We ran r2SCAN on B1 strontium monotelluride and found that its volume is 37.7 Å³ per atom.
We ran r2SCAN+D4 on Pr2Te4O11 (C2/c) and found that its lattice constant a is 12.710 Å, its b lattice parameter is 5.254 Å, its c-axis lattice parameter is 16.355 Å and its beta is 105.89 °.